First-principles data

Formula & System & Functional & Remark & Result \\
\hline
aqueous SiH(SiH$_{3}$)$_{2}$-H + OH⁻ reaction (Si-H cleavage, Si cluster model) & with 2 extra explicit water molecules and 1 M etchant, via an associative route other than the lowest route identified & LC-ωPBE-D3(BJ)/SMD//B3LYP-D4 & this method missed its lab check & Gibbs free energy barrier at 25 °C (largest rise from the reactants or any preceding minimum) 69.9 kJ/mol \\
cleavage of the Sc–O bond by aqueous OH⁻ in the Sc(OH)$_{2}$(H$_{2}$O)-OSc(OH)$_{2}$(H$_{2}$O) cluster model of Sc$_{2}$O$_{3}$ & 3 extra explicit H2O, [etchant] = 1 M, hydrolysis pathway & ωB97M-V/C-PCM//B3LYP-D4 & this method missed its lab check; the metal has fewer neighbors than in many solids, so may react far more easily than its film; the metal may hold too few waters; ωB97M-V's barriers on metals are below measured ones; forms with a further bridge, which can be much lower, were left out & Gibbs free energy barrier at 25 °C (largest rise from the reactants or any preceding minimum) 52.1 kJ/mol; log10(k$_{Eyring}$/s⁻¹) per bond at 25 °C with 1 mol/L etchant 3.7 \\
cleavage of the Si–Ge bond by aqueous NH$_{2}$O⁻ in the SiH$_{2}$(GeH$_{3}$)-GeH$_{3}$ cluster model of SiGe & 3 additional explicit water molecules, 1 M etchant, associative mechanism & PBE0-D3(BJ)/SMD//B3LYP-D4 & this method missed its lab check; ωB97M-V's barriers for Ge and SiGe are far above those from measured etch rates & Gibbs free energy barrier at 25 °C (largest rise from the reactants or any preceding minimum) 62.1 kJ/mol; log10(k$_{Eyring}$/s⁻¹) per bond at 25 °C with 1 mol/L etchant 1.9 \\
aqueous Ge(OSiH$_{3}$)(SiH$_{3}$)$_{2}$-SiH$_{3}$ + HO$_{2}$⁻ reaction (oxidation at the Ge–Si bond, cluster model of SiGe under native oxide) & extra explicit H2O: 3, etchant: 1 mol/L, reaction type: multistep oxidation & ωB97M-V/C-PCM//B3LYP-D4 & this method missed its lab check; ωB97M-V's barriers for Ge and SiGe are far above those from measured etch rates & Gibbs free energy barrier at 25 °C (largest rise from the reactants or any preceding minimum) 27.7 kJ/mol; log10(k$_{Eyring}$/s⁻¹) per bond at 25 °C with 1 mol/L etchant 7.9 \\
aqueous cleavage of the Si-N bond of Si(NH2)3-NHSiH3 (a cluster model of silicon nitride) by HO2⁻ (keeping its O-O bond) & 3 additional explicit water molecules, 1 M etchant, associative mechanism & r2SCAN-D4/SMD//B3LYP-D4 & this method missed its lab check; ωB97M-V's Si-N barriers are far below those from measured etch rates & Gibbs free energy barrier at 25 °C (largest rise from the reactants or any preceding minimum) 47.8 kJ/mol; log10(k$_{Eyring}$/s⁻¹) per bond at 25 °C with 1 mol/L etchant 4.4 \\
reaction in which H$_{2}$PO$_{4}$⁻ cleaves the B–O bond of the borosilicate glass model fragment B(OH)$_{2}$-OSi(OH)$_{3}$ in an aqueous medium & with 3 extra explicit water molecules and 1 M etchant, via an associative route other than the lowest route identified & PBE0-D3(BJ)/SMD//B3LYP-D4 & this method missed its lab check & Gibbs free energy barrier at 25 °C (largest rise from the reactants or any preceding minimum) 48.2 kJ/mol \\
Ti–O bond cleavage in Ti(OH)$_{3}$-OTi(OH)$_{3}$ (a cluster model of TiO$_{2}$) by HBr in aqueous solution & 3 additional explicit water molecules, 1 M preassociated etchant, incoming ligand binds to the metal first & LC-ωPBE-D3(BJ)/SMD//B3LYP-D4 & this method missed its lab check; the metal has fewer neighbors than in many solids, so may react far more easily than its film; the metal may hold too few waters; ωB97M-V's barriers on metals are below measured ones; forms with a further bridge, which can be much lower, were left out & Gibbs free energy barrier at 25 °C (largest rise from the reactants or any preceding minimum) 51.5 kJ/mol; log10 of the per-bond transition state theory rate in s⁻¹ at 25 °C with 1 M preformed etchant complex 3.8 \\
SiF$_{2}$-Si + H$_{2}$O$_{2}$ reaction (aqueous Si-Si oxidation, Si(100) modeled as an edge of the H-terminated Si10 cage) & extra explicit H2O: 3, etchant: 1 mol/L, reaction type: multistep oxidation & PBE0-D3(BJ)/SMD//B3LYP-D4 & this method missed its lab check & Gibbs free energy barrier at 25 °C (largest rise from the reactants or any preceding minimum) 48.3 kJ/mol; log10(k$_{Eyring}$/s⁻¹) per bond at 25 °C with 1 mol/L etchant 4.3 \\
oxidation of the Si-H bond in the SiGe cluster model Si(GeH$_{3}$)$_{3}$-H by aqueous peracetic acid & one-step oxidation, [etchant] = 1 M, 3 extra explicit H2O & ωB97M-V/SMD//B3LYP-D4 & this method missed its lab check; B3LYP-D4 and ωB97M-V disagree, so the saddle may be misplaced; probably too high, as this functional overestimates saddles with a long O-O bond & Gibbs free energy barrier at 25 °C (largest rise from the reactants or any preceding minimum) 141.2 kJ/mol; log10(k$_{Eyring}$/s⁻¹) per bond at 25 °C with 1 mol/L etchant -11.9; log_10 of the second-order transition-state theory rate constant per bond in M⁻¹ s⁻¹ (25 °C, dilute limit) -11.9 \\
In-P bond oxidation in an aqueous medium with H$_{2}$O$_{2}$ as the oxidizing agent (InP represented by an In(OH)$_{2}$(H$_{2}$O)-PH$_{2}$ cluster) & explicit solvation by 3 extra H2O, etchant conc. 1 M, nonconcerted oxidation, alternate mechanism to the lowest found & LC-ωPBE-D3(BJ)/SMD//B3LYP-D4 & this method missed its lab check; the metal has fewer neighbors than in many solids, so may react far more easily than its film; the metal may hold too few waters; ωB97M-V's barriers on metals are below measured ones & Gibbs free energy barrier at 25 °C (largest rise from the reactants or any preceding minimum) 152.8 kJ/mol \\
Si-Si bond-breaking attack of OH⁻(aq) on the Si(OH)F$_{2}$-SiH$_{3}$ cluster model of silicon & 3 additional explicit water molecules, 1 M etchant, associative mechanism & ωB97M-V/SMD//B3LYP-D4 & this method missed its lab check & Gibbs free energy barrier at 25 °C (largest rise from the reactants or any preceding minimum) 50.5 kJ/mol; log10(k$_{Eyring}$/s⁻¹) per bond at 25 °C with 1 mol/L etchant 3.9; log_10 of the second-order transition-state theory rate constant per bond in M⁻¹ s⁻¹ (25 °C, dilute limit) 9.5 \\
the aqueous cleavage of the Ge-O bond of GeF3-OGe(OH)3 (a cluster model of GeO2) by HCl & 3 further explicit waters, etchant at 1 mol/L, its parts already together, an alternative to the lowest path found, associative path & ωB97M-V/C-PCM//B3LYP-D4 & this method missed its lab check; rough, as a constrained structure stands in for a saddle & Gibbs free energy barrier at 25 °C (largest rise from the reactants or any preceding minimum) 29.1 kJ/mol \\
SiON wet-etch step in which F⁻ cleaves the Si-O bond of the model cluster Si(NH$_{2}$)$_{3}$-OSiH$_{3}$ in water & 3 additional explicit water molecules, 1 M etchant, associative mechanism & LC-ωPBE-D3(BJ)/SMD//B3LYP-D4 & this method missed its lab check & Gibbs free energy barrier at 25 °C (largest rise from the reactants or any preceding minimum) 77.6 kJ/mol; log10(k$_{Eyring}$/s⁻¹) per bond at 25 °C with 1 mol/L etchant -0.8 \\
aqueous-phase Si–O bond scission in the SiO$_{2}$ model cluster Si(OH)$_{2}$F-OSiH$_{3}$ by H2O with the assistance of F⁻ & 3 additional explicit water molecules, 1 M etchant, associative mechanism & PBE0-D3(BJ)/SMD//B3LYP-D4 & this method missed its lab check & Gibbs free energy barrier at 25 °C (largest rise from the reactants or any preceding minimum) 48.5 kJ/mol; log10(k$_{Eyring}$/s⁻¹) per bond at 25 °C with 1 mol/L etchant 4.3 \\
aqueous-phase Si–N bond breaking by HF in silicon nitride modeled by the Si(NH$_{2}$)(OH)$_{2}$-N(SiH$_{3}$)$_{2}$ cluster & 3 additional explicit water molecules, 1 M etchant, associative mechanism & LC-ωPBE-D3(BJ)/SMD//B3LYP-D4 & this method missed its lab check; probably overstates the barrier, as another protonated group would leave first; a lower path may exist; ωB97M-V's Si-N barriers are far below those from measured etch rates & Gibbs free energy barrier at 25 °C (largest rise from the reactants or any preceding minimum) 73.7 kJ/mol; log10(k$_{Eyring}$/s⁻¹) per bond at 25 °C with 1 mol/L etchant -0.1 \\
oxidation of the Ge–Ge bond in the germanium cluster model GeH(GeH$_{3}$)F–GeH$_{3}$ by HO$_{2}$⁻ in aqueous solution & extra explicit H2O: 3, etchant: 1 mol/L, reaction type: multistep oxidation & ωB97M-V/SMD//B3LYP-D4 & this method missed its lab check; ωB97M-V's barriers for Ge and SiGe are far above those from measured etch rates & Gibbs free energy barrier at 25 °C (largest rise from the reactants or any preceding minimum) 89.3 kJ/mol; log10(k$_{Eyring}$/s⁻¹) per bond at 25 °C with 1 mol/L etchant -2.8; log_10 of the second-order transition-state theory rate constant per bond in M⁻¹ s⁻¹ (25 °C, dilute limit) -0.5 \\